Calculated properties

- Mo2SSeTe2 (P3m1): HSEsol (remark: doubtful) computed band gap 0.46 eV
- ordered Hf0.5Ti0.5O2 (P-4m2): r2SCAN meta-GGA computed band gap 2.82 eV; vs observed: Hf0.5Ti0.5O2 (orthorhombic, Pbcn): optical gap 3.42 eV (film, as deposited, indirect allowed transition, XPS Hf:Ti 0.48:0.52, optical absorption)
- In4PAsSb2 (R3m), (0001) in-plane biaxial strain of -1.5%, no out-of-plane cell relaxation: DFT (PBE) computed band gap 0.00 eV
- FeCo2Mn (C2/m): r2SCAN meta-GGA computed band gap 0.00 eV